{"formula": "monoclinic Cl24Ge4PdRb6 (100)", "sg": "No. 12", "xc": "r²SCAN+rVV10", "surface energy [J/m²]": 0.16}